First-principles data

| Formula | System | Functional | Remark | Initial-state ΔBE(In 1s) vs. the In mean in the defect-free film [eV] | Initial-state chemical shift of the In 1s XPS binding energy from the same atom's defect-free value [eV] |
|---|---|---|---|---|---|
| amorphous InGaZnO4 generated with a cooling rate of 3 K/ps | In atom (bonded to 6 O; 3.47 Å from the defect) at interstitial H (charge -1; as H on metal; nearest metals Zn at 1.6 Å, Zn at 1.7 Å, Ga at 2.7 Å, In at 2.9 Å and In at 3.3 Å) | r2SCAN | not checked against measurements; a learned potential made the glass; usually not the lowest form at this charge; without the cell's charged background, about 0.2 eV higher per unit of positive charge; with the core hole its sign may differ | -0.34 | -0.15 |